Simulation summary

Q: What does r²SCAN+D3(BJ) give for TaWV$_2$S$_8$ (Pmm2, #25) ((010) in-plane biaxial strain of +2.4%) (remark: without LO-TO splitting)?
A: The highest zone-center phonon is 407 cm-1.